Simulation summary

cubic BaZrO3 [Pm-3m, #221] by r2SCAN+rVV10 -> vertical energy gap from the conduction band edge to the next band up 0.00 eV, minimum splitting between the top two valence bands near the VBM 0.00 eV, smallest principal effective mass of holes 2.00 m0, largest principal effective mass of holes 2.00 m0, depth of the highest opposite-spin valence state below the valence band maximum 0.00 eV, vertical energy spacing from the valence band edge to the next band below 0.00 eV
ZrInSn [Cmcm] by r2SCAN, quasi-harmonic to first order -> mean linear thermal expansion coefficient at 300 K from r2SCAN 12.5 ppm/K, average linear thermal expansion coefficient from 300 to 1000 K calculated with r2SCAN 12.9 ppm/K, average Grüneisen parameter at 300 K (r2SCAN) 1.84, thermal pressure coefficient αK_T at 300 K calculated with r²SCAN 3.28 MPa/K
Ba2MnB6O12 [R-3, #148] by hybrid DFT (HSE06) -> calculated smallest direct band-gap energy E_g,dir 5.31 eV, calculated band gap with SOC 5.06 eV
ScZrP2(10-14) [R-3m, #166] by DFT (r2SCAN) -> work function φ 3.71 eV
ZrV5C6 [C2/m], (10-1) surface by DFT (r2SCAN) -> surface energy σ 1.29 J m-2
Mn4Si7 [P-4c2, #116] by DFT (r2SCAN) -> theoretical density 5.39 g/cm^3, energy relative to competing phases 18 meV atom⁻¹, E_coh 4.39 eV/atom; vs expt.: density 5.186 g/cm³ (tetragonal Mn4Si7 type)
Cs4TlBr6 [P4/mnc, #128] by r2SCAN+rVV10 -> average volume per atom 39.2 Å^3/atom
TiPd2(001) [I4/mmm, #139] by DFT (r2SCAN) -> surface energy σ 1.80 J m-2